crystal; symmetry; system; method; remark; result
monoclinic HfO2; P21/c; In on Hf's site next to Nb on Hf's site, net spin 0 μB at charge 0 and 1 μB at charge -1; HISS + one-dimensional multiphonon theory with HSE06 coupling; such values missed their lab check badly, and real capture can be far faster; direct multiphonon electron capture cross-section at room temperature, charge state 0 2.6e-17 cm²
α-cristobalite SiO₂(101) slab bearing 4.9 single silanols (≡Si-OH) per square nanometer of surface; -; "band of the bend of OH bonded to Si (the higher in wavenumber of 2 such; one mode per cell) at the reacting site before the step Hf-O-H* + SiMe3(NMe2) → Hf-O-SiMe3* + HNMe2 (earlier: HfCl4 binds at O-H and loses Cl as HCl, then H2O replaces the grafted group's Cl with OH, releasing HCl (three times)), cell area 1.6 nm²"; r²SCAN+rVV10; such values missed their lab check in r2SCAN+rVV10; "ν̃_harm 1088 cm-1; harmonic wavenumber with deuterium substituted for hydrogen 808 cm-1"
non-crystalline Al₂O₃ carrying 7.2 OH per nm² of surface; -; "surface Al atom (bonded to 4 O, and to N of the adsorbate; 1.7 Å below the adsorbate-free surface's top heavy atom) beside intact adsorbed Mo(NtBu)2(NMe2)2, θ = 0.45 nm⁻²"; r²SCAN ΔSCF on r²SCAN+rVV10 geometries; "its lab check passed, but had no case like this; one small patch, and a learned potential made the glass; the surface is metastable, as it has a lower form; at best metastable, as a reacted form is lower; a bond of the surface opens"; "EB(Al 2p3/2) − EB(substrate Al 2p3/2) 0.37 eV; initial-state part of BE(Al 2p3/2) − BE(substrate Al 2p3/2) 0.45 eV; final-state term of ΔEB(Al 2p3/2) relative to the substrate peak -0.08 eV"
the reaction Ru(dmbd)(CO)3* → Ru(CH3C(CH2)C(CH2)CH2)(CO)3* + H* on Al-terminated RuAl(100) precovered with 22.3 Ru per nm²; -; 1.61 nm² cell, dmbd: 2,3-dimethylbutadiene; harmonic transition-state theory on RPBE//rev-vdW-DF2; "the search may have missed a lower arrangement of the layer; may be too fast, as any rise to the separated fragments isn't counted"; log10 of the reactive sticking coefficient at 300 °C 0.0
Ru(dmpd)2 adsorbed on Ru(10-15) precovered with 11.8 H per nm²; -; 1.69 nm² cell, dmpd: 2,4-dimethylpentadienyl; r²SCAN+rVV10//rev-vdW-DF2; "the same calculation in rev-vdW-DF2 missed its lab check on clean surfaces; an adsorbed state may be short-lived; it binds differently on the clean surface"; E_ads − E_ads(clean surface), positive if weaker 2.45 eV
barium stannate (BaSnO₃); Pm3̄m; cubic perovskite phase, loaded in tension along [100] under uniaxial-stress conditions; r²SCAN; -; "[010] lateral strain at a longitudinal tensile strain of 1% -0.2 %; [010] lateral strain at a longitudinal tensile strain of 2.5% -0.6 %; [010] lateral strain at a longitudinal tensile strain of 5% -1.1 %"
CH₃NH* → CH₃N* + H* on Pt(111); -; -; rev-vdW-DF2; this method missed its lab check; barrier height from the adsorbed reactant to the transition state 1.08 eV
slab of Si(110) whose top-layer atoms are each capped with one H; -; etch step (*Si)(*SiH)2SiI + I2(g) → (*SiH)2SiI2 + *SiI (I2 breaking the Si-Si back bond), 1.25 nm² surface cell; HSE06-D3(BJ)//r²SCAN+rVV10; its k-points omit Γ, so the gap may be too wide; "calculated electronic gap of the starting thin slab model, counting surface states 2.50 eV; HOMO level of the slab before the etch step (E_vac = 0) -5.74 eV; position of the slab's lowest empty level prior to reaction, with the vacuum level set to zero -3.24 eV"